Computed values

K$_{6}$CdCl$_{8}$ (space group Fm$\bar{3}$m) (temperature: 300) was studied in Boltzmann equation in PET-MAD, on a structure that the potential relaxed and DFT didn't, where its mean width of the phonons, as a share of their frequency, at 300 K by the Boltzmann equation in a learned potential equals 4.38 %.
Si$_{2}$C$_{3}$H$_{6}$ (space group Fd$\bar{3}$m) (temperature: 300) was studied in Boltzmann equation in PET-MAD, on a structure that the potential relaxed and DFT didn't, where its mean width of the phonons, as a share of their frequency, at 300 K by the Boltzmann equation in a learned potential equals 11.77 %.
Within Boltzmann equation in PET-MAD, on a structure that the potential relaxed and DFT didn't, LiBe$_{2}$ScTe$_{2}$Se$_{2}$ (space group P$\bar{3}$m1) (temperature: 300) is found to have a mean width of the phonons, as a share of their frequency, at 300 K by the Boltzmann equation in a learned potential of 8.87 %.
Within Boltzmann equation in PET-OMat, on a structure that the potential relaxed and DFT didn't, TlCuO (space group C2/c) (temperature: 300) is found to have a mean width of the phonons, as a share of their frequency, at 300 K by the Boltzmann equation in a learned potential of 21.12 %.
Within Boltzmann equation in PET-OMat, on a structure that the potential relaxed and DFT didn't, MgCoCr$_{4}$O$_{8}$ (space group F$\bar{4}$3m) (temperature: 300) is found to have a mean width of the phonons, as a share of their frequency, at 300 K by the Boltzmann equation in a learned potential of 0.50 %, a share of the lattice thermal conductivity that is tunnelling between modes at 300 K by the Boltzmann equation in a learned potential of 1.00 %, a share of the heat-carrying phonons' scattering that is by four-phonon collisions at 300 K by the Boltzmann equation in a learned potential of 3.0 % and a free path beyond which half of the heat is carried at 300 K by the Boltzmann equation in a learned potential of 208.1 nm.
Rb$_{2}$Cu$_{2}$O$_{3}$ (space group Ima2) (temperature: 300) was studied in Boltzmann equation in PET-MAD, on a structure that the potential relaxed and DFT didn't, where its mean width of the phonons, as a share of their frequency, at 300 K by the Boltzmann equation in a learned potential equals 8.94 %.
Within Boltzmann equation in PET-MAD, on a structure that the potential relaxed and DFT didn't, Ba3Pb3Cu3Sn3SbSe16 (space group R3c) (temperature: 300) is found to have a mean width of the phonons, as a share of their frequency, at 300 K by the Boltzmann equation in a learned potential of 11.69 %.
Within Boltzmann equation in PET-MAD, on a structure that the potential relaxed and DFT didn't, Tl$_{4}$GeTe$_{4}$ (space group P$\bar{4}$3m) (temperature: 300) is found to have a mean width of the phonons, as a share of their frequency, at 300 K by the Boltzmann equation in a learned potential of 17.91 %.